Computed values

According to PET-OMAD-S (machine-learned potential), Al4CuIr [I422] has a volume of 15.0 Å³ per atom.

According to HSE12s, Ru2NiAl3 [P-3m1] (at 2.5 GPa) has a volume of 12.4 Å³ per atom.

According to PET-OMAD-S (machine-learned potential), Al5N2As2Sb [R3m] has a bulk modulus of 83 GPa.

At the LDA level, In2GeTe4 [C2/m] shows a density of states within about 0.2 eV of the Fermi level of 0.253 states/eV per atom.

According to r2SCAN, Mg2Si2PSb3 [C2] has a volume of 27.5 Å³ per atom.

According to HSE06, SrCaPtCu [F-43m] has a formation energy of -0.43 eV per atom.

According to TASK, Cs2Ac2SeS3 [Pm] (+1.6% uniaxial strain along [100]) has a calculated smallest direct gap of 4.162 eV.

According to PBEsol, CoNiIn2 [P4/mmm] has a longitudinal speed of sound in a polycrystal of 4.694 km/s, a transverse speed of sound in a polycrystal of 2.355 km/s and an elastic Debye temperature of 320.5 K.

According to optB88-vdW, MgLaCu2 [P63/mmc] has a density of states within about 0.2 eV of the Fermi level of 0.727 states/eV per atom.

At the r2SCAN level, ordered Sb0.5As2.5Ga2 [R3m] (remark: without LO-TO splitting) shows a highest zone-center phonon frequency of 266 cm⁻¹.

At the LDA level, V5W4 [P-3m1] shows a density of states within about 0.2 eV of the Fermi level of 0.886 states/eV per atom.

According to r2SCAN, BaAgO4 [P-1] has a volume of 15.8 Å³ per atom.

According to GAM, CdGaPSe [R3m] has an elastic Debye temperature of 279.4 K.

At the HSE06 level, Mg2Hg2TeSe3 [Cm] shows a density of 5.746 g/cm³, a mean distance to the nearest neighbour of 2.633 Å, a lattice constant a of 14.51 Å, a lattice constant b of 4.397 Å, a lattice constant c of 7.503 Å and a β of the conventional cell of 100.4 °.

According to PBEsol0, Ba3Hf2PbO9 [P-3m1] has a calculated band gap of 5.65 eV.

At the GAM level, BaScPdCd [R3m] (remark: doubtful: it relaxed to a cell whose proportions differ from the given one's by over 8%) shows a formation energy of -0.06 eV per atom.